Computed values

Q: What does RPBE//rev-vdW-DF2 give for the surface dissociation step AlHCl* + * → AlH* + Cl* on Al/Ni-terminated NiAl(110) (remark: the saddle has no imaginary mode on a rigid slab)?
A: The activation energy from the adsorbed reactant is 0.88 eV.

Task: estimate the ωB97M-V//ωB97X-D3(BJ) result for the gas-phase dissociative ionization e⁻ + W(O)Me → WO + CH3⁺ + 2 e⁻ (remark: not checked against measurements; a ground state's spin is unsure).
Answer: thermochemical threshold at 0 K 12.40 eV